Calculated properties

formula; space group; case; functional; largest paramagnetic-state d-shell local moment at long times [μB]; largest equal-time local magnetic moment of any d shell [μB]; quasiparticle mass renormalization
CuSiSO2; Pmc21; at 2 GPa; PBEsol+DMFT; 0.050; 0.405; 1.026